{"compound": "Sc2TaNbO8", "space_group": "Cm", "method": "MACE-MPA-0 (machine-learned potential)", "remark": "doubtful: the cell and its end members may not have kept one structure", "mixing enthalpy with respect to Cmc21 ScTaO4 and Cmc21 ScNbO4 [meV/atom]": 3.110}